Formula  System  Method  Remark  Result
amorphous HfO2  reaction Hf-O + NH3 → Hf-NH2 + H-O of one molecule with one Hf-O bond, at one 1.92 Å bond picked for a low transition state and for a low product, with the attacked Hf bonded to 7 O, and the leaving O to 2 Hf at an angle of 113° to the bond  transition-state theory on r2SCAN+rVV10  not checked against measurements; a learned potential made the glass; other bonds change too; includes the molecule's move from another atom, where it may react more easily; the attacked bond doesn't fully break; no tunnelling or back reaction  log10 prefactor (s⁻¹, incl. ZPE term, 25 °C) 15.0; log10 prefactor (s⁻¹, incl. ZPE term, 400 °C) 13.9; log10 prefactor (s⁻¹, incl. ZPE term, 900 °C) 13.6
amorphous SiO2 with a surface OH density of 4.1 nm⁻²  C atom (in C7H20NSi, which has no bond to the surface; bonded to 2 H, N and C; one of 2 alike) of reacted SiMe3(NEt2) (turned into C7H20NSi (with H from the slab, with no bond to the surface)), surface coverage 0.69 nm⁻²  r2SCAN on r2SCAN+rVV10 geometries  one small patch, and a learned potential made the glass; the surface is metastable, as it has a lower form; other products may be lower  Bader charge on C in the ground state 0.30 e; C Bader charge (core-hole state, incl. hole charge) -0.76 e; gain in QTAIM electron population of the adsorbate due to the core hole (exaggerates the charge transfer) 0.06
InGaZnO4 with an amorphous structure  O atom (bonded to 1 In and 3 Zn; 2.59 Å from the defect) at an O vacancy (charge 0; the missing O was bonded to 2 In, 1 Ga and 1 Zn; nearest metals In at 2.1 Å, Zn at 2.2 Å, In at 2.3 Å, Ga at 2.4 Å and Zn at 3.3 Å)  r2SCAN  such values missed their lab check; a learned potential made the glass  nuclear quadrupole coupling constant C_Q of ¹⁷O -1.96 MHz; asymmetry parameter η of the electric field gradient tensor 0.74
HCl(ads) on Ru(0001)  -  r2SCAN+rVV10//rev-vdW-DF2  the same calculation in rev-vdW-DF2 missed its lab check on binding energies; some starts fell apart, so it may be short-lived  G_ads (harmonic), 10 Pa, 200 °C 0.49 eV; G_ads (harmonic), 10 Pa, 300 °C 0.69 eV; G_ads (harmonic), 10 Pa, 400 °C 0.88 eV
dimerized Si(100)-(2×1) slab with one Si–OH and one Si–H bond per dimer (all Si–OH on the same side of the row)  band of the rock of CH3 bonded to Si (the highest in wavenumber of 3 such; 3 modes per cell) at the reacting site after the step O-H* + SiMe3(NMe2) → O-SiMe3* + HNMe2, simulation cell of 1.2 nm²  rev-vdW-DF2  not checked against measurements; the product may have lower forms  infrared intensity I⊥ (per cell, field perpendicular to the surface plane) 61 km/mol
the Σ3 (111)[1-10] symmetric tilt grain boundary in bcc Mo  -  RPBE  not checked against measurements  separation work 3.82 J m-2
anatase-type TiO2 doped with 2 Ti-site Sc and 2 O-site F per 8 formula units  most stable configuration found, cell and ions fully relaxed, C2/m symmetry  r2SCAN+rVV10  not checked against measurements  shortest lattice parameter 3.802 Å; intermediate lattice parameter 3.850 Å; longest unit-cell edge 9.838 Å; V_cell/Z 35.99 Å^3; largest deviation of an atom from its ideal position 0.30 Å
bare TiN(100)  MoF6 adsorbed on a full inhibitor layer of butanal (bound by butanal → C4H7O* + ½ H2; 5.6 per nm²), less one molecule per cell,, 1.78 nm² cell  transition-state theory on r2SCAN+rVV10  not checked against measurements; with estimated vibrations  Arrhenius activation energy of molecular desorption at 400 °C 4.10 eV; log10 of the pre-exponential factor for molecular desorption in s⁻¹ at 400 °C 17.8; log10 of the rate coefficient for molecular desorption in s⁻¹ at 250 °C -21.8; log10 of the rate coefficient for molecular desorption in s⁻¹ at 400 °C -13.0; log10 of the rate coefficient for molecular desorption in s⁻¹ at 550 °C -7.4